Crystal & Functional & Remark & Reaction enthalpy at 298 K [kJ/mol] \\
\hline
gas-phase conversion of NbF$_5$ to Nb(SiCl$_3$)F$_4$ via silylation by Si$_2$Cl$_6$ with release of SiCl$_3$F & r2SCAN-D4//ωB97X-D3(BJ) & not checked against measurements & 23.6 \\
gas-phase formation of SiHI$_3$ and H$_2$ from SiH$_2$I$_2$ and HI by protonolysis & r2SCAN-D4//ωB97X-D3(BJ) & - & -66.7 \\